Computed values

Pd replacing Hf in CdI2-type HfS₂ was studied in HSE, where its closest palladium–sulfur distance, charge state 0 equals 2.42 Å, its Pd displacement from the ideal lattice site, charge state 0 equals 0.00 Å, its closest palladium–sulfur distance, charge state -1 equals 2.42 Å, its Pd displacement from the ideal lattice site, charge state -1 equals 0.00 Å, its closest palladium–sulfur distance, charge state -2 equals 2.40 Å and its Pd displacement from the ideal lattice site, charge state -2 equals 0.03 Å.
Within r2SCAN+rVV10//rev-vdW-DF2, HCOOH* → HCOO* + H* on Ru(0001) with 0.6 p-cymene molecules per nm² preadsorbed (1.59 nm² cell, cymene: p-cymene) (remark: not checked against measurements) is found to have a reaction energy for separately adsorbed reactants and products of -1.23 eV.
Within r²SCAN, In replacing N in VN (P-6m2) (rich limits from the elemental reference phases or the onset of spontaneous vacancy formation, neglecting secondary compound phases) (remark: not checked against measurements; a structure wasn't relaxed in its final electronic state) is found to have a solution energy of In under V-rich conditions, relative to bulk In of 10.83 eV and a solution energy of In under N-rich conditions, relative to bulk In of 13.54 eV.
Within HSE, Ga replacing Sn neighboring Ga replacing Sn in cassiterite (SnO₂) (charge-state-specific ground-state geometry) (remark: the pair may not be bound; the supercell may bias an open shell's anisotropy; not checked against measurements) is found to have a (-1/-2) charge transition level above the VBM at -1.5% hydrostatic volume change of 1.435 eV, a (-1/-2) charge transition level above the VBM at +1.5% hydrostatic volume change of 1.432 eV, a thermodynamic transition level ε(-1/-2) relative to the valence band maximum under -2% biaxial strain in the (001) plane of 1.437 eV, a thermodynamic transition level ε(-1/-2) relative to the valence band maximum under +2% biaxial strain in the (001) plane of 1.426 eV, a (-1/-2) charge transition level above the VBM at -1% strain under uniaxial stress along [100] of 1.438 eV and a (-1/-2) charge transition level above the VBM at +1% strain under uniaxial stress along [100] of 1.435 eV.
An ordered monolayer of the phosphonic acid C18H39O3P (R-PO(OH)2 → RPO3* + H2, R = octadecyl) on clean Ir(111) (Γ = 3.93 molecules nm⁻², 1/cell) was studied in r2SCAN+rVV10 on rev-vdW-DF2 geometries (remark: not checked against measurements; a thicker slab probably binds a little more strongly), where its monolayer formation energy per molecule from the uncoated substrate and the vapor (negative values favorable) equals -2.57 eV.
Within LAK with a full core hole on r2SCAN geometries, an O atom (neighbours Ga at 1.89 Å (which has 4 O), Ga at 1.89 Å (4 O), In at 2.27 Å (5 O), In at 2.28 Å (6 O); 2.49 Å from the defect) at an O vacancy (charge +2; the missing O was bonded to 3 In and 1 Ga; nearest metals Ga at 2.3 Å, In at 2.6 Å, In at 2.6 Å, In at 2.6 Å and Zn at 2.7 Å) in amorphous In-Ga-Zn-O (In:Ga:Zn = 4:1:1) (remark: such values missed their lab check; a learned potential made the glass) is found to have a shift in the O K-edge absorption threshold with respect to the same atom without the defect of -0.43 eV and a change in oxygen K-edge X-ray absorption centroid energy from that of the same atom without the defect of -0.21 eV.
The reaction Si-O + NH3 → Si-NH2 + H-O of one molecule with one Si-O bond in a-TiSi₂O₆ (at one 1.61 Å bond picked for a low product, with the attacked Si bonded to 4 O, and the leaving O to 1 Si and 1 Ti at an angle of 159° to the bond, in the product) was studied in r2SCAN+rVV10 (remark: a learned potential made the glass; other bonds change too), where its partial charge of the attacked silicon from Bader analysis equals 3.22 e, its Bader charge on the leaving O atom equals -1.25 e, its Bader charge of the molecule-derived N equals -1.61 e and its Bader charge on the transferred H atom equals 0.65 e.
the breaking of the Si–N bond by two molecules of aqueous HF in a Si(NH₂)₂(OH)-N(SiH₃)₂ cluster representing silicon nitride (associative mechanism, 3 additional explicit waters, preformed etchant complex at 1 mol/L) was studied in ωB97M-V/SMD//B3LYP-D4 (remark: this method missed its lab check; probably overstates the barrier, as another protonated group would leave first; ωB97M-V's Si-N barriers are far below those from measured etch rates), where its free energy of activation ΔG_act (25 °C, max. rise from reactants or any prior minimum) equals 79.6 kJ/mol and its log10(k_Eyring/s⁻¹) per bond at 25 °C with 1 mol/L pre-associated etchant equals -1.2.
The etch step (*Cl)2(*O)TiCl2 → the surface without it + TiCl4(g) (TiCl4 leaving; once the site has reacted with 4 HCl) on pristine anatase TiO₂(001) (1.28 nm² surface cell) was studied in RPBE//r2SCAN+rVV10 (remark: not checked against measurements; it's only for a move to another site; other bonds change too; the saddle may be that of another motion; the surface is metastable, as it has a lower form), where its overall activation barrier including product desorption (maximum energy increase from any state to a subsequent one) equals 0.92 eV.
the gas-phase abstraction Ir(EtCp)(CO)2 + O → Ir(cyclo[C(CH2CH2)CHCHCHCH])(CO)2 + OH was studied in ωB97M-V//ωB97X-D3(BJ), where its Eckart tunnelling factor κ at 100 °C for the highest TS equals 1, its Eckart tunnelling factor κ at 200 °C for the highest TS equals 1, its Eckart tunnelling factor κ at 300 °C for the highest TS equals 1 and its Eckart tunnelling factor κ at 400 °C for the highest TS equals 1.
A Sn-vacancy complex in cubic diamond (C) (charge 0, spin 1, about D3d symmetry, nucleus: C with 4 C at 1.51 to 1.55 Å, 1.51 Å from the atom with the most spin, mean of 6 alike) was studied in r2SCAN on HSE06 geometries, where its Voronoi spin population of the atom equals -0.002 electrons.
Within r2SCAN+rVV10, the removal of one surface atom as AgO(g) on initially bare Ag(111), after adsorbing 1.2 O per nm² (0.86 nm² cell) (remark: not checked against measurements; an upper bound) is found to have a ΔE_removal at the most favorable site found, with any ligands drawn from the surface of 5.10 eV.
the protolytic ligand substitution of ZrCl₄(g) with (CH₃)₃CNH₂(g) that produces Zr((CH₃)₃CNH)Cl₃(g) and releases HCl(g) was studied in CCSD(T)//ωB97X-D3(BJ) (remark: the same calculation in ωB97M-V missed its lab check on transition metals' reaction enthalpies), where its molar reaction enthalpy Δ_rH at T = 298 K equals 53.2 kJ/mol.
Within r2SCAN on HSE06 geometries, Ga on Zr's site next to N on O's site in monoclinic ZrO2 (P21/c) (charge +1, spin 1/2, on the O site with 3 Zr at a mean 2.09 Å, about C1 symmetry, nucleus: Zr with 6 O at 2.03 to 2.30 Å and 1 N at 2.23 Å, 2.23 Å from the atom with the most spin) (remark: this charge is never the stable one; the isotropic part lacks core polarization; in a test radical the isotropic part was over 25% off the all-electron value) is found to have a ⁹¹Zr anisotropic hyperfine coupling constant b (A∥ = a + 2b) of 0.50 MHz.
Within rev-vdW-DF2, CH₃CHCHN(CH₃)CH₃/NiSi(010) (Ni/Si-terminated, axis convention b < a < c) is found to have a d(C_ads–Si_surf), shortest of 1.96 Å, a d(N_ads–Ni_surf), shortest of 2.09 Å, a r_max(C–C), adsorbate-internal bonds of 1.54 Å and a maximum C-N bond length within the adsorbate of 1.52 Å.
Within r2SCAN on HSE06 geometries, N replacing O neighboring N replacing O in bixbyite In₂O₃ (Ia-3) (charge +2, spin 1, about C2 symmetry, nucleus: In with 5 O at 2.13 to 2.17 Å and 1 N at 2.43 Å, 2.43 Å from the atom with the most spin, mean of 2 alike) (remark: the isotropic part lacks core polarization) is found to have a Fermi contact hyperfine parameter a of ¹¹⁵In of 132 MHz and a ¹¹⁵In dipolar hyperfine coupling T (A∥ = A_iso + 2T) of 9.42 MHz.
Within RPBE//r2SCAN+rVV10, the ligand transfer F* + SiCl(CH3)3 → Cl* + SiF(CH3)3, which hands Cl to a top Zr atom (originally bonded to 6 F) on β-ZrF₄(100) surface (1.54 nm² surface cell) (remark: r2SCAN+rVV10 missed its lab check on barriers; a lower path may exist; a more strongly bound state lies off this path) is found to have an overall activation barrier including product desorption (maximum energy increase from any state to a subsequent one) of 1.18 eV.
Within LAK with a full core hole on r2SCAN geometries, an O atom (neighbours Zn at 2.04 Å (which has 4 O), Ga at 2.07 Å (5 O), In at 2.17 Å (5 O), In at 2.24 Å (6 O)) in amorphous In-Ga-Zn-O (In:Ga:Zn = 1:3:6) (defect-free, melt-quenched sample 6, broadened by 1 eV, energy scale aligned to the experimental peak of ZnO) (remark: not checked against measurements; a learned potential made the glass) is found to have an O K-edge XAS peak cross-section (1st of 3 peaks) of 0.95 Mb, a peak absorption cross section at the oxygen K edge (2nd peak out of 3) of 1.04 Mb and an absolute height of the 3rd of 3 oxygen K-edge absorption peaks of 0.37 Mb.
Ge(100)-(2×1) with one OH and one H on each dimer, all OH on the same side of the dimer row, after replacing 1.6 OH per nm² by F (1.28 nm² surface cell) was studied in r2SCAN+rVV10, where its mean net atomic charge (Bader) before modification, surface Ge that gains 1 added F neighbours equals 0.48 e, its Q_Bader (mean, after modification) of surface Ge bonded to 1 added F equals 0.67 e, its pre-modification average Ge–Ge back-bond distance (bonds that remain unbroken) at surface Ge sites that bind 1 added F equals 2.468 Å and its mean Ge–Ge back-bond length after modification, intact back bonds of surface Ge bonded to 1 added F equals 2.468 Å.
gaseous HfF4(SMe2) (name: (dimethyl sulfide)tetrafluorohafnium) was studied in binary-encounter-Bethe (BEB) theory on G0W0 levels//ωB97X-D3(BJ) (remark: not checked against measurements), where its total electron ionization (EI) cross-section maximum equals 17.5 Å² and its electron energy at which the ionization cross section peaks equals 92 eV.
Within r2SCAN+rVV10, a free-standing (-111) film of 6 cation layers cut from monoclinic (P21/c) ZrO2 (bare, doped with 2 Sc for Zr and 1 O vacancy per 44 Å² cell, dopants in the outermost cation layer) (remark: this method missed its lab check) is found to have a Sc segregation energy relative to the central layer of the film, negative for favorable segregation of -0.663 eV per Sc.
Within DD-PBE0 on HSE06 geometries, N replacing C neighboring Be replacing Si in 4H-SiC (4H polytype, charge 0, spin 1/2, on the hexagonal site of C and the hexagonal site of Si, about Cs symmetry, nucleus: C with 1 Be at 1.81 Å and 3 Si at 1.85 to 1.87 Å, 3.17 Å from the atom with the most spin, mean of 2 alike) is found to have an isotropic ¹³C hyperfine coupling constant of 12.0 MHz, an axial component b of the carbon-13 hyperfine tensor (A∥ = a + 2b) of 6.99 MHz and a Voronoi spin population of the atom of 0.064 electrons.
Within r2SCAN+rVV10, acetylacetone (enol) adsorbed on Si(100)-(2×1), with one Br on each dimer atom (not dissociated, surface concentration 0.85E14 cm-2) is found to have an adsorbate net charge from Bader analysis of 0.01 e and a shift in the local vacuum level above the surface upon adsorption of -0.19 eV.
Within r2SCAN+rVV10, Hf₀.₅Zr₀.₅O₂:La (Pca2₁, 12.5% cation-site substitution, 3.12% of O sites vacant for charge balance) (Hf₁₄Zr₁₄La₄O₆₂ SQS supercell, one configuration, matched to the polar phase's (111) plane at 0% biaxial strain, own lowest-energy orientation) is found to have a volume per cation site of 34.94 Å3 and a mean biaxial stress (tension positive) of 0.7 GPa.